Calculated properties

compound & functional & remark & E_d on the upper terrace (hop mechanism) [eV] & barrier to adatom hopping along the ascending step edge, on the lower terrace side [eV] & step-descent barrier by hopping, from the upper step edge [eV] & ES barrier for descent by hopping, E_saddle(step) − E_saddle(terrace) [eV] & E_ex for descent of the step (from the upper edge) [eV] & Ehrlich–Schwöbel barrier via atomic exchange (saddle-point energy at the step minus that on the terrace) [eV] \\
\hline
isolated Ni adatom at a close-packed step edge of Au(100) & r²SCAN+rVV10 & this method missed its lab check on barriers & 0.919 & 0.604 & 1.109 & 0.176 & 0.337 & -0.595 \\